DFT results

| Crystal | Symmetry | Case | Theory | Remark | Static dielectric constant |
|---|---|---|---|---|---|
| monoclinic Rb₂CaThO₄ | #10 | +2.4% biaxial strain in the (010) plane | DFT (PBEsol) | - | 16.6 |
| rhombohedral CsInCl₃ | #148 | - | DFT (r2SCAN) | - | 12.9 |
| cubic LiZrRhGe | #216 | - | DFT (PBEsol) | - | 28.3 |
| InScGe2O7 | C2 | on the lattice of YScGe2O7 | DFT (r2SCAN) | - | 12.0 |
| orthorhombic Cs₂La₂ZnCdSe₆ | #38 | - | DFT (PBEsol) | - | 11.6 |
| monoclinic cuprous aluminum chloride | #5 | - | DFT (PBEsol) | doubtful: it relaxed to a cell whose proportions differ from the given one's by over 8% | 4.5 |
| orthorhombic K₂Li₂HfTe₄ | #21 | - | r2SCAN+D3(BJ)-ATM | - | 9.3 |
| tetragonal MgHgZn₂Te₄ | #121 | - | DFT (PBEsol) | doubtful | 12.6 |